Simulation summary

amorphous SiO2 with 4.1 OH per nm², reaction C4H10O3P* + H2O → BuPO3H2 + OH* at a full inhibitor layer of butylphosphonic acid (bound by BuPO3H2 + OH* → PC4H10O3* + H2O; 3.4 per nm²), 1.45 nm² cell, gas at 10 Pa
functional: transition-state theory on HSE06-D3(BJ)//r²SCAN+rVV10
remark: r2SCAN+rVV10 missed its lab check on layers' densities and losses; one patch of a glass that a learned potential made; the saddle covers only part of the step; the slab has a lower form; the top comes before the co-reactant splits
Arrhenius activation energy of the reaction from the adsorbed state (250 °C): 1.51 eV
log10 of the rate constant of the reaction from the adsorbed state in s⁻¹ (250 °C): -1.8
log10 of the reverse rate constant in s⁻¹ (250 °C): 2.7
log10 of the reaction probability per collision (250 °C): -10.5